pre-reactive complex for gas-phase ligand exchange between WH2(O)Cl2 and AlH3 to form WH3(O)Cl and AlH2Cl, total electron spin 0; ωB97X-D3(BJ); W-Cl distance (bond that the reaction breaks): 2.28 Å; W-Cl Mayer bond order (bond that the reaction breaks): 1.15; Al-H distance (bond that the reaction breaks): 1.79 Å; Al-H Mayer bond order (bond that the reaction breaks): 0.35; W-H distance (bond that the reaction forms): 1.82 Å; W-H Mayer bond order (bond that the reaction forms): 0.56
entrance-channel complex of the gas-phase WCl5 + PH3 → W(PH2)Cl4 + HCl protolysis, S = 1/2; ωB97X-D3(BJ); W-Cl distance (bond that the reaction breaks): 2.27 Å; W-Cl Mayer bond order (bond that the reaction breaks): 1.14; H-P distance (bond that the reaction breaks): 1.41 Å; H-P Mayer bond order (bond that the reaction breaks): 0.95; W-P distance (bond that the reaction forms): 2.54 Å; W-P Mayer bond order (bond that the reaction forms): 0.67